First-principles data

| Formula | Space group | System | Functional | Result |
|---|---|---|---|---|
| RuAl | - | slab cut parallel to the (110) plane, ~8 Å thick, outermost Al replaced by Ti | DFT (PBE) | density of electronic states g(E) within roughly 0.2 eV on either side of the Fermi level 0.871 states/eV per atom |
| tetragonal La3In4Ga | I4/mcm, no. 140 | - | DFT (PBEsol) | density of electronic states g(E) within roughly 0.4 eV on either side of the Fermi level 0.687 states/eV per atom |